Calculated properties

[RPBE on rescaled r²SCAN geometries] TaN (tantalum nitride) (P-6m2), isolated 1.17 nm thick (11-20) slab, 8 monolayers (remark: functionals differ widely on its moments): maximum atomic magnetic moment = 0.34 μ_B, algebraically smallest magnetic moment on any atom (largest moment defined as positive) = 0.00 μ_B, signed sum of atomic magnetic moments in the 16-atom cell = 0.82 μ_B
[RPBE//rev-vdW-DF2] reaction Ru(CH2CHCHCH2)(PhEt)* + O* → Ru(cyclo[C(CHCH3)CHCHCHCHCH])(CH2CHCHCH2)* + OH* on Ru(0001), PhEt: ethylbenzene (remark: this method puts whole depositions too far uphill): ΔE_rxn (species adsorbed separately) = 0.01 eV
[r²SCAN+rVV10] HfO2 with the tetragonal P42/nmc structure, lattice-matched to the polar phase's (101) plane under -1% biaxial strain, in its own preferred orientation by energy (remark: not checked against measurements): average high-frequency dielectric constant ε∞ = 4.77
[r²SCAN+rVV10//rev-vdW-DF2] IrCl(CO)3* + Al* → Ir(CO)3* + AlCl* on the Al/Ir-terminated IrAl(110) surface (remark: the same calculation in rev-vdW-DF2 missed its lab check; only an estimate, as no saddle converged): reaction barrier referenced to the separately adsorbed reactants = 0.14 eV